Task: estimate the DD-PBE0 on HSE06 geometries result for silicon at the phosphorus position in ZB InP (charge 0, spin 1/2, about Cs symmetry, nucleus: P with 4 In at 2.56 to 2.59 Å, 4.14 Å from the atom with the most spin, mean of 2 alike) (remark: sensitive to the k-mesh).
Answer: N↑ − N↓ in the atom's Voronoi cell 0.053 electrons

Task: estimate the ωB97M-V/SMD//B3LYP-D4 result for the first transition state in the aqueous cleavage of the Nb-N bond of NbO(OH)2-NHNbO(OH)2 (a cluster model of the oxidised surface of a nitride of Nb) by HF with H3O⁺ (3 further explicit waters, etchant at 1 mol/L, its parts already together, a path on which the metal first binds the new group; at this point: Nb-F forms and H transfer).
Answer: Wiberg index of the scissile Nb–N bond to the leaving group 0.45 and bond order (Wiberg) of the nascent Nb–F bond 0.05

Task: estimate the r2SCAN on r2SCAN+rVV10 geometries result for an Al atom (in AlCl2; bonded to 2 Cl, and to Cl of the surface) of reacted AlMeCl2 (split into AlCl3 (with Cl from the slab, with no bond to the surface) and CH3 (on Si)) on 2×1-reconstructed Si(100) slab with both atoms of every dimer singly Cl-terminated (coverage 0.85 × 10¹⁴ cm⁻²) (remark: other products may be lower).
Answer: Bader charge on Al in the ground state 2.36 e, net Bader charge of the core-ionized aluminum atom, core-hole charge included 2.45 e and Bader electrons gained by the adsorbate upon core-hole creation (overestimates the charge transfer) 0.38

Q: What does RPBE//rev-vdW-DF2 give for the reaction CH3CH2OH* → CH3CHOH* + H* on Ru(0001) precovered with 0.6 cymene per nm² (1.59 nm² cell, cymene: p-cymene) (remark: any barrier to entering the layer is left out)?
A: The TS energy vs. gas-phase reactant is 0.92 eV.

Task: estimate the G0W0@ωB97X-D3(BJ)//ωB97X-D3(BJ) result for gaseous Ir(thd)(CO)2 (name: dicarbonyl(2,2,6,6-tetramethyl-3,5-heptanedionato)iridium) (remark: not checked against measurements).
Answer: E$_B$ of occupied level 25 (numbered from the HOMO, degenerate levels grouped) 16.9 eV, E$_B$ of occupied level 26 (numbered from the HOMO, degenerate levels grouped) 17.1 eV, E$_B$ of occupied level 27 (numbered from the HOMO, degenerate levels grouped) 17.7 eV, E$_B$ of occupied level 28 (numbered from the HOMO, degenerate levels grouped) 17.9 eV, E$_B$ of occupied level 29 (numbered from the HOMO, degenerate levels grouped) 18.7 eV and E$_B$ of occupied level 30 (numbered from the HOMO, degenerate levels grouped) 19.2 eV

Task: estimate the PBEsol on rescaled r2SCAN geometries result for S trapped at a vacancy of N in WN in Pm-3m (S next to 4 W and 8 N, including the vacancy's formation, S taken from S2 gas, removed N referred to the pure element) (remark: not checked against measurements).
Answer: energy of solution ΔE$_{sol}$ (ZPE not included) 1.76 eV and solution energy including r2SCAN zero-point energy 1.81 eV

Task: estimate the B3LYP-D4/C-PCM result for the fourth transition state in the aqueous cleavage of the Si-O bond of Si(NH2)2(OH)-OSiH3 (a cluster model of silicon oxynitride) by HF with H3PO4 (3 further explicit waters, etchant at 1 mol/L, its parts already together, associative path; at this point: H transfer).
Answer: silicon–oxygen separation along the bond to the leaving group 1.762 Å and imaginary-mode frequency ν$_i$ (magnitude) 603 cm⁻¹

Q: What does binary-encounter-Bethe (BEB) theory on G0W0 levels//ωB97X-D3(BJ) give for gaseous Rh(hfac) (name: (hexafluoroacetylacetonato)rhodium) (remark: not checked against measurements; a ground state's spin is unsure)?
A: The maximum total EI cross section is 25.0 Å² and the electron energy E$_{max}$ at peak ionization cross section is 99 eV.

Task: estimate the r2SCAN on r2SCAN+rVV10 geometries result for reacted HCl (split into Cl (on Si) and H (on N)) on beta-Si$_3$N$_4$ (10$\bar{1}$0) (clean surface) (coverage 0.76 × 10¹⁴ cm⁻²) (remark: other products may be lower).
Answer: change in the vacuum energy level from the adsorbate-free to the adsorbate-covered surface -0.14 eV

Task: estimate the PBE0-D3(BJ) on r2SCAN+rVV10 geometries result for the reaction In-O + NH3 → In-NH2 + H-O of one molecule with one In-O bond in vitreous In$_2$O$_3$ (for a single typical 2.15 Å bond, target In 5-fold coordinated by O, leaving O 4-fold by In at 99°, 102° and 107° to the bond) (remark: not checked against measurements; a learned potential made the glass; other bonds change too; the search is unsure in glasses with a metal).
Answer: insertion energy of the intact molecule from the gas phase to a site beside the bond in the empty glass 2.08 eV

Q: What does PBEsol on HSE06 geometries give for silver at the silicon position in 3C-SiC in F$\bar{4}$3m, no. 216 (3C polytype, charge -2, spin 1/2, about C3v symmetry, nucleus: C with 4 Si at 1.87 to 1.90 Å, 6.4 Å from the atom with the most spin, mean of 3 alike) (remark: a mean over unlike nuclei or directions)?
A: The isotropic HFCC for ¹³C is 10.1 MHz, the b(¹³C) (where A∥ = a + 2b) is 1.53 MHz and the N↑ − N↓ in the atom's Voronoi cell is 0.015 electrons.

Q: What does PBEsol ΔSCF on r2SCAN+rVV10 geometries give for a C atom (in C4H8O; bonded to 2 H and 2 C; one of 2 alike) of reacted butanal (inserted into a surface Si-O bond) on F-terminated amorphous SiO$_2$ (4.1 F nm⁻²) (coverage 0.69 × 10¹⁴ cm⁻²) (remark: not checked against measurements; one small patch, and a learned potential made the glass; the surface is metastable, as it has a lower form; other products may be lower)?
A: The core-level C 1s binding-energy shift (relative to C bonded to 2 H and 2 C in gaseous butanal, a mean over 2 such atoms) is -0.70 eV.